With transition-state theory on HSE06-D3(BJ)//r2SCAN+rVV10 with a ωB97M-V cluster correction, we obtain for the etch step (*O)2SiF2 + HBr(g) → (*O)SiBrF2 + *OH (HBr breaking the Si-O back bond; once the site has reacted with 1 HF) on (101) surface of α-cristobalite SiO₂ with a single-silanol density of 4.9 nm⁻² (1.63 nm² cell) (remark: r2SCAN+rVV10 missed its lab check on barriers) a log10 of the reaction rate per free site in s⁻¹ from the gas phase at 1 Torr and 25 °C of -19.2, a log10 of the reaction rate per free site in s⁻¹ from the gas phase at 1 Torr and 250 °C of -10.2, a log10 of the reaction rate per free site in s⁻¹ from the gas phase at 1 Torr and 600 °C of -5.3, a log10 of the forward rate constant (s⁻¹) at 25 °C, starting from the adsorbed reactant of -15.8, a log10 of the forward rate constant (s⁻¹) at 250 °C, starting from the adsorbed reactant of -3.9 and a log10 of the forward rate constant (s⁻¹) at 600 °C, starting from the adsorbed reactant of 2.4.